Q: What does r²SCAN+rVV10 give for HfO₂ in the polar orthorhombic Pca2_1 phase ((101) film at -3% biaxial strain, uniform polarization reversal with oxygen crossing the cation planes, through Pbcm) (remark: not checked against measurements)?
A: The switching barrier is 130.6 meV per formula unit, the spontaneous polarization (half the charge switched along c) is 66.3 μC/cm² and the spontaneous polarization (normal to the film) is 49.1 μC/cm².

Task: estimate the PBEsol ΔSCF on r²SCAN geometries result for an added Al atom (bonded to 6 O at 1.89 to 2.00 Å; 3.0 Å into the monoclinic HfO2(010) from the electrode's outer plane) at Al on Hf's site (3.0 Å into the monoclinic HfO2(010) from the electrode's outer plane) in a stack of W(110)/m-HfO₂(010)/W(110) stack with 5.6 extra O atoms per nm² (remark: atoms' shifts narrowly missed their lab check; one small model of the interface; the oxide's binding energies are probably too high).
Answer: core-level Al 2p binding energy (from the Fermi level, calibrated to one measured line) 75.14 eV

Task: estimate the ωB97M-V//ωB97X-D3(BJ) result for the gas-phase dissociative ionization e⁻ + Hf(NMe2)(OH)3 → Hf(NMe2)(OH)2⁺ + OH + 2 e⁻ (remark: not checked against measurements).
Answer: thermochemical threshold energy at 0 K 11.59 eV

Q: What does transition-state theory on r²SCAN+rVV10 give for the reaction Hf(NEtMe)4 → C12H31HfN4* + H* (by C-H scission; Hf(NEtMe)4 = tetrakis(ethylmethylamido)hafnium) at a full inhibitor layer of 3-hexyne (bound by hexyne → C6H9* + ½ H2; 3.2 per nm²) on bare Ru(0001) slab (1.57 nm² cell, gas at 10 Pa) (remark: not checked against measurements; assumes that the H is carried off; with estimated vibrations)?
A: The log10 of the net rate per site in s⁻¹, ignoring competing reactions (150 °C) is -18.8, the log10 of the net rate per site in s⁻¹, ignoring competing reactions (250 °C) is -16.5 and the log10 of the net rate per site in s⁻¹, ignoring competing reactions (350 °C) is -14.9.

Task: estimate the DFT-HSE06 result for nitrogen at an interstitial site in hexagonal lanthana (in the lowest form on its migration path) (remark: not checked against measurements).
Answer: relaxation volume (charge -3, Fermi level at the valence band top) 16.9 Å³ and relaxation volume (charge -3, Fermi level at the conduction band bottom) 14.4 Å³

Task: estimate the PBEsol on HSE06 geometries result for the vacancy-fluorine pair (v_{Si}–Fᵢ) in 4H-silicon carbide [P6₃mc] (4H polytype, charge -1, spin 1, on the hexagonal site of Si, about Cs symmetry) (remark: such values missed their lab check; not corrected for spin contamination; values under 150 MHz may be the supercell's).
Answer: zero-field splitting D (spin-spin part only) 1677 MHz and size of the zero-field splitting E (spin-spin part only) 56 MHz

Task: estimate the PBE0-D3(BJ) result for gaseous Ag(dmae) (dmae: 2-dimethylaminoethoxo).
Answer: dipole moment 5.04 D, HOMO energy -5.55 eV, computed HOMO-LUMO gap 3.49 eV, zero-point energy 375.7 kJ/mol, standard entropy at 298 K 392 J/(mol K) and harmonic wavenumber of the strongest infrared band 2978 cm-1

Q: What does r²SCAN+rVV10 give for the band of the wag of NH2 bonded to Ga (mixed with the torsion of NH3 bonded to Ga; the 2nd highest in wavenumber of 3 such; 3 modes per cell) on GaN(0001) surface with 75% of the surface Ga sites terminated by NH₂ and 25% by NH₃ (1.0 nm² cell) (remark: not checked against measurements; the slab has an unscreened polarization field)?
A: The infrared intensity (per cell, field normal to the surface) is 6.0 km/mol.

Q: What does optB88-vdW//r²SCAN+rVV10 give for the reaction Ru(tmm)(CO)3 → Ru(tmm)(CO)2* + CO (Ru(tmm)(CO)3 = tricarbonyl(trimethylenemethane)ruthenium) at a full inhibitor layer of (dimethylamino)trimethylsilane (bound by SiMe3(NMe2) + H* → SiC3H9* + C2H7N; 2.0 per nm²) on β-Si₃N₄(0001) surface terminated with 6.0 OH nm⁻² and 6.0 NH nm⁻² (1.50 nm² cell) (remark: not checked against measurements; the slab has a lower form)?
A: The reaction energy (from the separated reactants to the adsorbed products) is 2.00 eV and the reaction energy (from the separated reactants to the separated products) is 2.01 eV.

Task: estimate the DFT-r2SCAN result for the carbon-carbon pair (C_{Al}–C_{Al}) in alpha-aluminum oxide (charge -4, C1 symmetry, local vibrational mode: the 4th highest of 5, shared by the defect's C and C).
Answer: angle of the motion from the c axis (for the other of the defect's two C) 28 degrees

Q: What does r²SCAN-D4//ωB97X-D3(BJ) give for the gas-phase ion-pair formation e⁻ + Cu(acac)(SMe2) → Cu(acac)⁻ + Me2S⁺ + e⁻ (acac: acetylacetonato) (remark: not checked against measurements)?
A: The thermochemical threshold energy at 0 K is 9.43 eV.

Task: estimate the DFT-r2SCAN result for a Ga atom (bonded to 5 O; 2.47 Å from the defect) at interstitial H (charge -1; as H on metal; nearest metals Ga at 1.7 Å, In at 2.3 Å, Ga at 2.5 Å, In at 2.8 Å and In at 3.1 Å) in amorphous In-Ga oxide (In:Ga = 1:5) (remark: not checked against measurements; a learned potential made the glass; usually not the lowest form at this charge; without the cell's charged background, about 0.2 eV higher per unit of positive charge; with the core hole its sign may differ).
Answer: initial-state Ga 1s binding-energy shift (relative to its element's mean in the defect-free film) -0.52 eV and initial-state Ga 1s binding-energy shift (relative to the same atom without the defect) -0.09 eV

Q: What does DFT-r2SCAN give for Sc_Zn at the (111) intrinsic stacking fault in zinc selenide [F4̄3m] (charge +1) (remark: not checked against measurements)?
A: The segregation energy (on the site nearest the fault plane, negative if bound, from the side of the polar fault on which the guest's energy is lower) is -0.058 eV.

Task: estimate the DFT-r2SCAN result for one H sitting in an O vacancy of amorphous In-Zn oxide having In:Zn = 2:1 (mean over sites, Fermi level at the conduction band minimum, against ½O2 and ½H2) (remark: a learned potential made the glass; not checked against measurements; some of its traps are shallow in r2SCAN, and may ionise in a larger cell).
Answer: formation energy (charge -1) 4.96 eV

Task: estimate the r²SCAN+rVV10//rev-vdW-DF2 result for the (201) facet of titanium monosilicide [Pnma] (outer planes as cut: Ti/Ti/TiSi/Si at depths of 0.0/0.1/0.7/1.3 Å, axes: 6.5 × 3.6 × 5.0 Å) (remark: not checked against measurements).
Answer: surface energy (at mid-range chemical potentials) 2.93 J/m²

Q: What does r²SCAN+rVV10 give for SiH₂I₂/α-quartz SiO₂(0001), geminal silanol density 9.7 nm⁻² (coverage 0.70 per nm², intact)?
A: The deformation energy of the surface is 0.01 eV, the deformation energy of the adsorbate is 0.00 eV, the interaction energy of the deformed adsorbate and surface is -0.47 eV, the nonlocal dispersion term of the adsorption energy is -0.30 eV, the zero-point energy change on adsorption is 0.01 eV and the highest harmonic wavenumber of the adsorbate is 2265 cm-1.

Task: estimate the r²SCAN+rVV10//rev-vdW-DF2 result for SiH₂CH₃/Mo(110) (remark: the same calculation in rev-vdW-DF2 missed its lab check).
Answer: formation energy (against CH4(g), SiH4(g) and H2(g)) -2.22 eV

Task: estimate the ωB97M-V/SMD//B3LYP-D4 result for the aqueous cleavage of the Si-N bond of Si(NHSiH3)2(OH)-NHSiH3 (a cluster model of silicon nitride) by HF2⁻ (3 further explicit waters, etchant at 1 mol/L, associative path) (remark: this method missed its lab check; the change with temperature is unreliable; ωB97M-V's Si-N barriers are far below those from measured etch rates).
Answer: Gibbs energy barrier at 80 °C (largest rise from the reactants or any minimum reached first) 65.3 kJ/mol and log10 of the Eyring rate per bond in s⁻¹ (80 °C, 1 mol/L of etchant) 3.2

Q: What does r²SCAN+rVV10//rev-vdW-DF2 give for the ring species CH(Si)CHCHCHCH adsorbed on HfSi(210) with Si as the outermost layer (b axis shortest, a axis longest) (remark: the same calculation in rev-vdW-DF2 missed its lab check)?
A: The formation energy (against SiH4(g), CH4(g) and H2(g)) is 6.05 eV.

Task: estimate the ωB97M-V//ωB97X-D3(BJ) result for gaseous CHCl2I (name: dichloroiodomethane).
Answer: vertical ionization energy 9.80 eV and adiabatic ionization energy 9.74 eV

Task: estimate the r²SCAN+rVV10 result for tricarbonyl(trimethylenemethane)ruthenium adsorbed on a full inhibitor layer of 3-hexyne (bound by hexyne → C6H9* + H*; 2.6 per nm²) on clean C54-TiSi₂(001) surface (1.57 nm² cell) (remark: not checked against measurements; the slab has a lower form).
Answer: molecular adsorption energy (negative if bound) -0.43 eV

Task: estimate the r²SCAN+rVV10 result for the reaction Si-CH3 + H2S → Si-SH + CH4 of one molecule with one Si-CH3 bond in amorphous SiCN:H dielectric whose H atomic fraction is 39% (represented by Si₃₆N₂₂C₂₈H₅₄) (at one 1.88 Å bond picked for a low transition state, with the attacked Si bonded to 1 N and 3 C, and the leaving C to 3 H and 1 Si at angles of 106°, 112° and 116° to the bond) (remark: this method missed its lab check on reaction energies; the glass is a bond-switching model).
Answer: free energy of reaction (each gas at 1 bar, with the by-product removed to the gas, 25 °C) -0.72 eV, free energy of reaction (each gas at 1 bar, with the by-product removed to the gas, 400 °C) -0.64 eV and free energy of reaction (each gas at 1 bar, with the by-product removed to the gas, 900 °C) -0.53 eV

Task: estimate the ωB97M-V//ωB97X-D3(BJ) result for the gas-phase dissociative ionization e⁻ + WO2F → WOF + O⁺ + 2 e⁻ (remark: not checked against measurements).
Answer: thermochemical threshold energy at 0 K 20.82 eV

Q: What does DFT (LDA) give for polar orthorhombic (Pca21) Hf0.5Zr0.5O2 with Ca on 3.12% of the cation sites and compensating vacancies on 1.56% of the O sites ((111) film at -1% biaxial strain, one quasi-random Zr16Hf15CaO63 cell, single domain, axis 1 the long one and 3 along the polarization as counted from fluorite) (remark: not checked against measurements)?
A: The piezoelectric constant e33 is -1.72 C/m², the piezoelectric constant e31 is -0.76 C/m², the piezoelectric constant e32 is -1.57 C/m², the piezoelectric constant e15 is -0.07 C/m² and the piezoelectric constant e24 is 0.72 C/m².